First-principles data

We ran r²SCAN on rhombohedral Li$_2$HfWO$_6$ (#146) and found that its net magnetization is 0.00 μB per atom. When monoclinic strontium monoaluminate is calculated with r²SCAN, the net magnetization is 0.00 μB per atom. We ran r²SCAN+rVV10 on RhSbAs (P21/c) and found that its net magnetization is 0.00 μB per atom. When orthorhombic Ba$_2$MnS$_3$ (#62) is calculated with r²SCAN, the net magnetization is 0.00 μB per atom. When rock salt yttrium monoselenide is calculated with r²SCAN, the net magnetization is 0.00 μB per atom. When orthorhombic BaTe$_2$O$_6$ (#63) is calculated with r²SCAN+U, the net magnetization is 0.00 μB per atom. We ran r²SCAN on hexagonal Mn$_3$Fe$_2$Si$_3$ (#193) and found that its net magnetization is 1.61 μB per atom. We ran r²SCAN+rVV10 on monoclinic Y$_5$ScN$_6$ (#12) and found that its net magnetization is 0.00 μB per atom. When tetragonal Ba$_4$Nb$_3$O$_{10}$ (#139) is calculated with r²SCAN, the net magnetization is 0.00 μB per atom. We ran r²SCAN on tetragonal Zn$_5$TeSe$_4$ (#119) and found that its net magnetization is 0.00 μB per atom. We ran r²SCAN on trigonal Ti$_4$CrGe$_3$ (#162) and found that its net magnetization is 0.09 μB per atom. We ran r²SCAN on Mg4Te3Se (P-4m2) and found that its net magnetization is 0.00 μB per atom. When monoclinic Sm$_2$RhGe$_2$ (#12) is calculated with r²SCAN (remark: 4f moments left out), the net magnetization is 0.00 μB per atom. We ran r²SCAN on cubic ytterbium sesquisulfide (#206) (remark: the magnetic order is undecided) and found that its net magnetization is 0.20 μB per atom. When HfFeAl5 (P4/mmm) is calculated with r²SCAN, the net magnetization is 0.00 μB per atom. When monoclinic Na$_5$SiP$_3$ (#14) is calculated with r²SCAN, the net magnetization is 0.00 μB per atom. When CaFe2O4-type BaGd$_2$O$_4$ is calculated with r²SCAN, the net magnetization is 0.00 μB per atom. We ran r²SCAN+rVV10 on orthorhombic tin monotelluride (#63) and found that its net magnetization is 0.00 μB per atom. When Ba3Sb2P (P-62m) is calculated with r²SCAN, the net magnetization is 0.00 μB per atom. When tetragonal LiSiBO$_4$ (#82) is calculated with r²SCAN+rVV10, the net magnetization is 0.00 μB per atom. When cubic FeIr$_3$ (#221) is calculated with r²SCAN, the net magnetization is 0.00 μB per atom. When monoclinic Ti$_4$NbTe$_8$ (#12) is calculated with r²SCAN+rVV10 (remark: the magnetic order is undecided), the net magnetization is 0.23 μB per atom. When Cu2MgSiSeS3 (Cm) is calculated with r²SCAN+rVV10, the net magnetization is 0.00 μB per atom. When monoclinic AlNb$_3$O$_9$ (#15) is calculated with r²SCAN, the net magnetization is 0.00 μB per atom. When Cs2AgNbS4 (Fddd) is calculated with r²SCAN+rVV10, the net magnetization is 0.00 μB per atom. When hexagonal Ti$_5$ZnGa$_3$ (#193) is calculated with r²SCAN, the net magnetization is 0.00 μB per atom. We ran r²SCAN+rVV10 on YAlTeO6 (P-31c) and found that its net magnetization is 0.00 μB per atom. When MnFeP2 (Pmc21) is calculated with r²SCAN, the net magnetization is 0.00 μB per atom. When tetragonal InAlBi$_2$ (#122) is calculated with r²SCAN+rVV10, the net magnetization is 0.00 μB per atom. We ran r²SCAN on tetragonal Y$_3$Cu$_2$ (#127) (remark: the magnetic order is undecided) and found that its net magnetization is 0.00 μB per atom. When monoclinic CuGaMo$_2$O$_8$ (#15) is calculated with r²SCAN, the net magnetization is 0.00 μB per atom. We ran r²SCAN on rhombohedral Ba$_3$Bi$_2$O$_8$ (#166) and found that its net magnetization is 0.00 μB per atom.